* amorphous InGaZnO4, In atom (neighbours O at 2.01, 2.03, 2.17, 2.18 and 2.48 Å; nearest metal Ga at 3.03 Å), defect-free, quenched sample 4: r²SCAN ΔSCF (remark: not checked against measurements; a learned potential made the glass) In 3d BE shift vs. mean In BE of the defect-free film -0.10 eV